DFT results

GaSb, Ni-on-Ga substitution, total magnetic moment 2 μB for q = -1 and 1 μB for q = -2 | r2SCAN (remark: one charge would lose its carrier to a band; such values missed their lab check) | energy released on relaxing charge state -1 from the equilibrium geometry of charge state -2 to its own 0.09 eV | Huang–Rhys factor S for relaxation in charge state -1 from the geometry of charge state -2 8.6 | ħΩ (charge -1, -1/-2 configuration coordinate) 10 meV | energy released on relaxing charge state -2 from the equilibrium geometry of charge state -1 to its own 0.09 eV | Huang–Rhys factor S for relaxation in charge state -2 from the geometry of charge state -1 8.7 | ħΩ (charge -2, -1/-2 configuration coordinate) 10 meV
Ta(NMe2)5 adsorbed on fluorinated rutile TiO2(110), with 5.2 terminal F and 5.2 bridging F per nm², coverage 0.87 per nm², reacted: TaC10H30N5F (with F from the surface, unbound), 1 N-N bond formed | r2SCAN+rVV10 (remark: not checked against measurements; electrons probably enter the slab's conduction band, so it's sensitive to the cell and method; depends on the slab's thickness; the surface is metastable, as it has a lower form; other products may be lower) | E_ads for reactive adsorption from the gas phase (negative if exothermic) -1.92 eV
amorphous InGaZnO4 generated with a cooling rate of 3 K/ps, mean spectrum of 8 random O atoms, melt-quench model no. 7, without defects, 1 eV smearing, energy calibration from the experimental ZnO peak position | LAK with a full core hole on r2SCAN geometries (remark: such values missed their lab check; a learned potential made the glass) | leading-edge position of the O K-edge XAS at σ_abs = 0.25 Mb 532.09 eV | E_centroid (O K-edge XAS, 528–548 eV) 538.59 eV | O K-edge NEXAFS peak energy (sole peak) 534.5 eV
β-Si3N4 (P63/m), Mg–P complex (Mg_Si–P_Si), charge +1, spin 1, about C1 symmetry, nucleus: Si with 4 N at 1.72 to 1.74 Å, 3.54 Å from the atom with the most spin | PBEsol on HSE06 geometries (remark: the isotropic part lacks core polarization) | ²⁹Si isotropic hf coupling (Axx + Ayy + Azz)/3 9.21 MHz | silicon-29 dipolar hyperfine coupling constant (A∥ − A_iso)/2 0.07 MHz
monoclinic ZrO2 (P21/c), La on Zr's site next to Ti on Zr's site, charge 0, spin 1/2, about C1 symmetry, nucleus: O with 3 Zr at 2.06 to 2.14 Å, 2.68 Å from the atom with the most spin | r2SCAN on HSE06 geometries (remark: a lower, rearranged state exists) | spin density integrated over the atom's Voronoi cell 0.032 electrons
C adatom (single, isolated) on monolayer h-BN | PBEsol (remark: not checked against measurements; the adatom is metastable, as it's lower once it enters or rearranges the surface) | adatom adsorption energy E_ads (gas-phase atom as zero, negative if bound) -1.550 eV
O vacancy with added N near the interface of orthorhombic HfO2(100) on amorphous SiO2, depth into orthorhombic HfO2 from interface 1: 0.7 Å | HSE06 (remark: one site in one model) | net spin magnetic moment in charge state 0 1 μB | N–Hf bond length, the shortest bond of the N atom, in charge state 0 2.089 angstrom | intrinsic atomic orbital (IAO) partial charge of N in charge state 0 -0.68 e | maximum on-site spin moment from Hirshfeld partitioning, on N, charge state 0 0.74 μB
aqueous cleavage of the Zn-O bond of Zn(OH)(H2O)2-OGa(OH)2(H2O) (a cluster model of an oxide of In, Ga, Zn or Sn, such as IGZO or ITO) by H2O2 (keeping its O-O bond), 3 added explicit waters, c(etchant) = 1 mol/L, via initial addition of the new group to the metal | r2SCAN-D4/SMD//B3LYP-D4 (remark: this method missed its lab check; the metal has fewer neighbors than in many solids, so may react far more easily than its film; the metal may hold too few waters; ωB97M-V's barriers on metals are below measured ones; forms with a further bridge, which can be much lower, were left out) | ΔG‡ at 25 °C (maximum rise in G from the reactants or any prior minimum) 20.3 kJ/mol | per-bond log10 TST rate (rate in s⁻¹) for 1 M etchant at T = 25 °C 9.2
hexagonal La2O3, interstitial Co | HSE06 (remark: a lower state may be missing; less sure for a partly filled d or f shell; r2SCAN misplaces the host's 4f levels; a charge may not be stable; the host's gap may be too narrow; this method missed its lab check) | (-1/0) defect level above the top of the valence band 4.36 eV | (-1/0) defect level below the bottom of the conduction band 0.88 eV | (-3/-1) defect level above the top of the valence band 4.97 eV | (-3/-1) defect level below the bottom of the conduction band 0.27 eV
amorphous indium zinc oxide with an atomic In:Zn ratio of 1:2, Zn atom (bonded to 4 O; 3.91 Å from the defect) at interstitial H (charge -1; as H on metal; nearest metals Zn at 1.9 Å, In at 1.9 Å, Zn at 1.9 Å, Zn at 3.2 Å and Zn at 3.2 Å) | r2SCAN (remark: not checked against measurements; a learned potential made the glass; usually not the lowest form at this charge; includes a lasting rearrangement of the glass; without the cell's charged background, about 0.2 eV higher per unit of positive charge; with the core hole its sign may differ) | Zn 1s BE shift (initial state only) vs. mean Zn BE of the defect-free film -0.16 eV | Zn 1s binding energy shift without final-state effects, relative to the same atom in the absence of the defect -0.14 eV
unmodified rhenium (0001), ordered monolayer of the amine C8H19N (R-NH2 → RNH2*, R = octyl) | r2SCAN+rVV10 on rev-vdW-DF2 geometries (remark: not checked against measurements; a small difference, which magnifies errors) | ΔE per added molecule (3.81 → 4.36 molecules/nm², ΔE < 0 favorable) -0.7 eV | ΔE per added molecule (4.36 → 5.08 molecules/nm², ΔE < 0 favorable) -1.2 eV
amorphous indium gallium oxide with an atomic In:Ga ratio of 2:1, O atom (bonded to 3 In and 1 Ga; 2.54 Å from the defect) at an O vacancy holding two H (charge 0; as two H on metals; the missing O was bonded to 2 In and 1 Ga; nearest metals Ga at 1.9 Å, In at 2.0 Å, In at 2.1 Å, In at 3.4 Å and In at 3.8 Å) | r2SCAN (remark: such values missed their lab check; a learned potential made the glass; the structure isn't a minimum in HSE06; includes a lasting rearrangement of the glass) | ¹⁷O quadrupole coupling constant (C_Q) -2.20 MHz | EFG asymmetry parameter η 0.29
bare, unpassivated (10-10) GaN, surface N atom (bonded to 3 Ga, and to B of the adsorbate; level with the adsorbate-free surface's top heavy atom) beside intact adsorbed BF3, surface coverage 1.01 nm⁻² | PBEsol ΔSCF on r2SCAN+rVV10 geometries (remark: its lab check passed, but had no case like this; partly dissociated, with a bond stretched by over 18%) | N 1s core-level binding energy (CLBE, from the surface's pre-adsorption vacuum level, aligned to one measured peak) 402.58 eV | N 1s CLS relative to the substrate component 0.50 eV
cubic RuAl (Pm-3m), vacancy-mediated migration of La, substitutional on the Al site, paired with V_Al | optB86b-vdW on r2SCAN geometries (remark: not checked against measurements; a structure wasn't relaxed in its final electronic state; the vacancy wasn't relaxed in its final electronic state; in the lowest pair an atom of Ru has filled the Al vacancy and left its own site empty) | impurity–vacancy binding energy (positive if attractive) 0.94 eV
amorphous In-Ga-Zn oxide (In:Ga:Zn = 3:2:1), O atom (bonded to 4 In at 2.16 to 2.32 Å), defect-free, quenched sample 8 | LAK on r2SCAN geometries (remark: such values missed their lab check; a learned potential made the glass; the sign means little, as η is near 1) | ¹⁷O quadrupole coupling constant (C_Q) -2.61 MHz
monoclinic HfO2, N–vacancy complex (N_O–V_O), O sites with 4 Hf ligands, mean bond length 2.20 Å, and 4 Hf ligands, mean bond length 2.20 Å, net spin moment 0 μB when the charge is -1 and 1 μB when it is -2, metastable geometry at charge -2 | HSE06 (remark: the pair isn't bound at some charges) | ΔQ in the one-dimensional configuration coordinate diagram (-1/-2) 2.17 amu^½ Å | largest shift in atomic position between the relaxed -1 and -2 charge states 0.11 angstrom